Computed values

PdAgCu4Sn2 (space group Pm, no. 6), V_Sn× center (site 2 of 2), periodic cell with 32 atoms
functional: PBEsol
density of states within about 0.4 eV of the Fermi level: 0.329 states/eV per atom

Ge5Si2C (space group Cm, no. 8)
functional: GAM
density of states within about 0.4 eV of the Fermi level: 0.055 states/eV per atom

Y2RhAl8 (space group P4/mmm, no. 123), Zn_Al center (site 3 of 3), 6.25% Zn doping
functional: optPBE-vdW
density of states within about 0.4 eV of the Fermi level: 0.306 states/eV per atom

Rb2Au6SnSi (space group R3m)
functional: revTPSS
density of states within about 0.4 eV of the Fermi level: 0.204 states/eV per atom

Mg2Zr4CN (space group P-3m1, no. 164), N_C× center, periodic cell with 32 atoms
functional: r2SCAN
density of states within about 0.4 eV of the Fermi level: 0.579 states/eV per atom

Ru6Pt (space group C2/m, no. 12)
functional: BEEF-vdW
density of states within about 0.4 eV of the Fermi level: 1.063 states/eV per atom

IrPdCuGa (space group F-43m, no. 216)
functional: HSE06
density of states within about 0.4 eV of the Fermi level: 0.257 states/eV per atom

TaMo2CrN2 (space group P4mm, no. 99), C_N center (next to 4 Cr, 1 Mo and 1 Ta), 1 out of 8
functional: r²SCAN+rVV10
density of states within about 0.4 eV of the Fermi level: 0.372 states/eV per atom
spin polarisation near the Fermi level: 6.23 %
net spin moment of the cell: 7.774 μB
largest spin moment on one atom: 2.273 μB

La5Pb3S (space group P6_3/mcm, no. 193), Ga_Pb center, 1 out of 12
functional: HSEsol
density of states within about 0.4 eV of the Fermi level: 0.490 states/eV per atom

Ta2Pd9Au (space group P4/mmm, no. 123), Pd_Ta× center, periodic cell with 24 atoms
functional: r2SCAN
density of states within about 0.4 eV of the Fermi level: 0.639 states/eV per atom

IrPt4Ni5 (space group P4/mmm, no. 123), Pd_Pt center (site 2 of 2), 12.5% Pd doping
functional: r2SCAN
density of states within about 0.4 eV of the Fermi level: 1.151 states/eV per atom
spin polarisation near the Fermi level: -34.00 %
net spin moment of the cell: 11.25 μB
largest spin moment on one atom: 0.916 μB

TiCr2 (space group Fd-3m, no. 227), Sb_Cr center, 1 out of 16
functional: r2SCAN
density of states within about 0.4 eV of the Fermi level: 0.741 states/eV per atom

osbornite (TiN), Na_Ti center, 1 out of 27
functional: HSE06
density of states within about 0.4 eV of the Fermi level: 0.279 states/eV per atom

In3Se4 (space group R-3m, no. 166)
functional: optB88-vdW
density of states within about 0.4 eV of the Fermi level: 0.225 states/eV per atom

Au2CuSn4 (space group C2/m, no. 12), V_Sn× center (5-fold site), periodic cell with 28 atoms
functional: HSE06
density of states within about 0.4 eV of the Fermi level: 0.345 states/eV per atom

In6Se3S5 (space group R3m, no. 160), P_S center (site 1 of 3), 1 out of 10
functional: HISS
density of states within about 0.4 eV of the Fermi level: 0.123 states/eV per atom

B2 CoAl, Cd_Al center, 1 out of 16
functional: HSE06
density of states within about 0.4 eV of the Fermi level: 0.161 states/eV per atom

TaNb2N3 (space group Imm2, no. 44), W_Nb center (site 2 of 2), 1 out of 8
functional: PBEsol
density of states within about 0.4 eV of the Fermi level: 0.107 states/eV per atom

K2TiSnO6 (space group P4mm, no. 99), Mn_Ti center, 1 out of 4
functional: TASK
remark: doubtful
density of states within about 0.4 eV of the Fermi level: 0.435 states/eV per atom
spin polarisation near the Fermi level: -80.48 %
net spin moment of the cell: 5 μB

orthorhombic LaTiO3 (space group Pnma, no. 62), Ni_Ti center, 1 out of 8
functional: r2SCAN
remark: doubtful
density of states within about 0.4 eV of the Fermi level: 0.301 states/eV per atom

Hf6NS (space group P-31c, no. 163)
functional: v2-sregTM
density of states within about 0.4 eV of the Fermi level: 0.502 states/eV per atom

Ti2Ni3 (space group Cmcm, no. 63), Pt_Ni center (next to 7 Ni and 5 Ti), 16.7% Pt doping
functional: r2SCAN
density of states within about 0.4 eV of the Fermi level: 0.717 states/eV per atom

Cu6BiO8 (space group Fm-3m, no. 225), C_i× center, periodic cell with 30 atoms
functional: r2SCAN
density of states within about 0.4 eV of the Fermi level: 0.469 states/eV per atom

Ti3CrN4 (space group R-3m, no. 166), V_Ti× center (site 2 of 2), periodic cell with 32 atoms
functional: PBEsol
density of states within about 0.4 eV of the Fermi level: 0.426 states/eV per atom
spin polarisation near the Fermi level: 14.43 %
net spin moment of the cell: 8.152 μB
largest spin moment on one atom: 1.974 μB